| formula | space group | case | method | remark | ionization energy [eV] |
|---|---|---|---|---|---|
| ordered In0.25Ga0.75Se | - | neutral Se vacancy (VSe) (site 2 of 4) in a sheet, 32-atom cell | PBEsol | doubtful | 5.63 |
| (11-20)-oriented GaBAs2 surface | P3m1 | 14.6 Å film | PBEsol+D3(BJ) | - | 4.26 |
| (100)-oriented AcOCl surface | P4/nmm | 10.5 Å film | HSE06 | - | 6.00 |
| ordered PdSe0.5S1.5 | Pc | free-standing 2D crystal, 3 layers | HISS | - | 5.95 |
| UO2F2 | - | Se incorporated on the F sublattice (SeF) in a sheet, 1 in 14 | PBEsol | doubtful: the result may have an error that comes from the set-up or the analysis | 7.85 |
| VSe2 | - | sheet | EV93 | - | 5.07 |
| In5GaSb6 | C2 | (100) surface, 6.8 Å film | r2SCAN | - | 4.80 |
| (010)-oriented Zn2Hg2STe3 surface | Cm | 10.8 Å film | HSE12 | - | 5.87 |
| (010)-oriented K2HSBr surface | P2_1/m | 7.2 Å film | HSE06 | - | 5.47 |
| ordered In0.5Ga0.5Se | Imm2 | free-standing 2D crystal, 1 layer | HSE06+D3 | - | 6.27 |
| (100)-oriented SrGeV2O8 surface | C2/m | 4.2 Å film | HSEsol | - | 7.50 |
| VMoWSe6 | Cm | free-standing 2D crystal, 1 layer | rVV10 | - | 5.38 |
| (100)-oriented PtCs2F4Cl2 surface | I4/mmm | 7.0 Å film | PBEsol | - | 6.65 |
| (0001)-oriented SnBr2 surface | P6_3/m | 8.8 Å film | PBEsol | - | 6.32 |
| (001)-oriented CuBaBSe3 surface | C2/m | 7.1 Å film | r2SCAN | - | 4.37 |
| (110)-oriented AlAgO2 surface | I-42d | 5.2 Å film | HSE06 | - | 6.57 |